Calculated properties

Ga4Al4As6BiSb (space group Pm)
functional: AM05
remark: doubtful: it includes the strain energy of another functional's geometry
energy of mixing from Ga2Al2As3Sb and Ga2Al2As3Bi in the R3m structure: 1.031 meV/atom